Q: What does WC give for a 2D sheet of FeCl₂ (ferrous chloride) (lattice fixed to that of FeBr₂)?
A: The work function is 5.50 eV.

Q: What does DFT (PBE) give for Mo₃WO₈ (Cmmm, orthorhombic) (lattice fixed to that of WRu₃O₈)?
A: The density of states within about 0.4 eV of the Fermi level is 0.457 states/eV per atom.

Q: What does SevenNet-l3i5+D3(BJ) (machine-learned potential) give for SnSc₂MgO₆ (Imm2, orthorhombic)?
A: The formation energy is -2.73 eV per atom.

Q: What does GLLB-SC give for HfZrSe4 (P21/m) (-3% uniaxial strain along [100], other dimensions held)?
A: The hole mass (harmonic mean over directions) is 0.344 m_e.

Q: What does MACE-MPA-0 (machine-learned potential) give for Co₈Si₃Ge (Pm, monoclinic)?
A: The volume is 10.9 Å³ per atom.

Task: estimate the DFT (r2SCAN) result for Al₅P₄As (Imm2, orthorhombic) (remark: doubtful).
Answer: electron effective mass 0.32 electron masses

Q: What does DFT (PBE) give for SnNiCuPd (Pmm2, orthorhombic)?
A: The density of states within about 0.2 eV of the Fermi level is 0.495 states/eV per atom.

Q: What does MACE-MPA-0 (machine-learned potential) give for BaSiO₂S (P4/mmm, tetragonal)?
A: The elastic constant C11 is 124.5 GPa, the elastic constant C12 is 154.2 GPa, the elastic constant C13 is 56.08 GPa, the elastic constant C33 is 192.5 GPa and the elastic constant C44 is 66.89 GPa.